Computed values

At the r2SCAN+SOC level, Bi5CuS8 in No. 5 (remark: The undoped crystal's own electrons and holes change the coefficient by 10 μV/K or more up to 10²⁰ per cm³ at 300 K, up to 10²⁰ at 600 K and up to 10²¹ at 900 K, and the second set's often at heavier doping and lower temperature too. Those values, of which some even have their sign reversed, hang on the overlap, and on giving electrons and holes the same relaxation time. r2SCAN can close a real gap. HSE06 gives these bands a gap of 0.32 eV) shows an intrinsic S at room temperature of -23 uV/K, an intrinsic S at 600 K of -21 uV/K and an intrinsic S at 900 K of -23 uV/K.